Computed values

RPBE at r²SCAN's lattice gives an Au_{Si}-C_{Si} pair in diamond cubic silicon (charge 0, Cs but nearly C3v symmetry, local vibrational mode: the 2nd highest of 2) a vibrational wavenumber in the harmonic approximation using a cell with 64 sites and a single k point of 624 cm-1.